Within LAK, D022 NbNi₃ (geometry optimized at the r²SCAN level) is found to have a mean Fermi velocity v_F of 4.86 ×10⁵ m/s.